r²SCAN+rVV10 predicts that HfPd2P2 in P-3m1 has a formation enthalpy of -0.83 eV/atom.

HSE06 gives Cs4KNaAt6 in C2/m a formation enthalpy of -1.72 eV/atom.

LDA predicts that MgYAu2 in Fm-3m has a formation enthalpy of -0.81 eV/atom.

SCAN+rVV10 predicts that TaW3Mo4 in Pmmm has a formation enthalpy of -0.08 eV/atom.

r²SCAN+rVV10 predicts that ordered SnS0.5Te1.5 in P-3m1 has a formation enthalpy of -0.08 eV/atom.

PET-OMAD-S (machine-learned potential) gives Rb4AuBr3 in Cmmm a formation enthalpy of -1.38 eV/atom.

LDA gives Al2TeS2 in Cc a formation enthalpy of -0.89 eV/atom.

AM05 predicts that Mg4CuGa in I422 has a formation enthalpy of -0.10 eV/atom.

HSE06 predicts that Nb2MoZn in P4/mmm has a formation enthalpy of -0.09 eV/atom.

PET-OMat-S (machine-learned potential) gives RbLiMgCl4 in I4mm a formation enthalpy of -1.92 eV/atom.

r²SCAN+SOC predicts that dihafnium nitride in P-3m1 has a formation enthalpy of -1.37 eV/atom.

LDA predicts that B2CS in I-42d has a formation enthalpy of -0.28 eV/atom.